Calculated properties

formula & symmetry & case & theory & remark & result \\
\hline
ruthenium dioxide (RuO$_{2}$) & P4$_{2}$/mnm, tetragonal & migration of the argon interstitial & PBEsol on rescaled r2SCAN geometries & not checked against measurements; run without spin, though r2SCAN would give the crystal moments; the small cell strains the interstitial, raising its energy; reaching this path from the most stable site may cost more & migration barrier for diffusion along [001] (without zero-point energy) 0.57 eV; migration barrier for diffusion along [001] (with zero-point energy from r2SCAN) 0.56 eV \\
AlOF in amorphous form & - & ligand transfer F* + SiCl(CH3)3 → Cl* + SiF(CH3)3, which hands Cl to a top Al atom (originally bonded to 4 F and 2 O), in-plane supercell area: 1.39 nm2 & r2SCAN+rVV10 & one site of one small amorphous model; the starting site has a lower form & Bader charge of the reacting Al atom at the transition state 2.62 e; Bader charge of the reacting F atom at the transition state -0.90 e; Bader charge of the reacting Si atom at the transition state 2.90 e; Bader charge of the reacting Cl atom at the transition state -0.78 e \\